HSE06 run on Rh2CoPtAl4 [R-3m], +2% biaxial strain in the (0001) plane, other dimensions held finished: magnetic moment per atom = 0.23 μ_B/atom
GGA-PBEsol run on B2 TiAu, external pressure of 7.5 GPa (remark: doubtful) finished: magnetic moment per atom = 0.22 μ_B/atom
LDA+U run on SrMn2F6 [P-31m] finished: magnetic moment per atom = 1.11 μ_B/atom
r²SCAN run on ErP [Fm-3m], +1.2% biaxial strain in the (110) plane (remark: not the ground state) finished: magnetic moment per atom = 1.48 μ_B/atom
PBEsol+SOC run on Co2 Ge1 Mg2 [#127] (remark: doubtful) finished: magnetic moment per atom = 0.04 μ_B/atom
HSE12 run on Al2 Co2 Ni1 [#160] finished: magnetic moment per atom = 0.84 μ_B/atom
PBEsol+SOC run on C4 Co1 Hg1 N4 Se4 [#82], -1.6% (001) biaxial strain finished: magnetic moment per atom = 0.21 μ_B/atom
r²SCAN run on Fe2 Ir1 [#12] finished: magnetic moment per atom = 2.16 μ_B/atom
r²SCAN run on Ag4 Mn1 Sn1 [#160] finished: magnetic moment per atom = 0.00 μ_B/atom
LAK run on Pt2NiZn [Pmmm], spins ferromagnetic finished: magnetic moment per atom = 0.35 μ_B/atom
r²SCAN run on Cr1 N2 W1 [#8], -2.25% (001) biaxial strain finished: magnetic moment per atom = 0.00 μ_B/atom
GGA-PBEsol run on Ba1 F6 Na1 V1 [#149], -0.5% (0001) biaxial strain finished: magnetic moment per atom = 0.22 μ_B/atom